DFT results

1. Ti5MoC6 in C2/m: r2SCAN formation energy -0.85 eV per atom
2. BaNi2P2 in I4/mmm: r2SCAN formation energy -0.89 eV per atom
3. RhIn1−xMnx (x = 0.5) in Pm-3m, substitutionally disordered alloy: r2SCAN formation energy -0.49 eV per atom
4. Ag2InGaS4 in I-4: r2SCAN formation energy -0.60 eV per atom